First-principles data

According to r2SCAN+SOC, Hf replacing Al (6-fold site) in δ-Pd2Al3 [P-3m1, trigonal] (1 out of 27) has a density of states N(E) averaged over approximately EF ± 0.4 eV of 0.228 states/eV per atom.

According to rev-vdW-DF2, Cd substituting for Nb (8-fold site) in Nb5Si3 [P63/mcm] (1 in 20) has a density of states N(E) averaged over approximately EF ± 0.4 eV of 0.683 states/eV per atom.

At the SG4 level, a neutral La-on-Au antisite (12-fold site) in LaAu9Zn3 [P-1] (26-atom cell) shows a density of states N(E) averaged over approximately EF ± 0.4 eV of 0.369 states/eV per atom.

According to PBEsol, Y substituting for Pd in L12 PdCu3 [Pm-3m] (1 in 8) has a density of states N(E) averaged over approximately EF ± 0.4 eV of 0.362 states/eV per atom.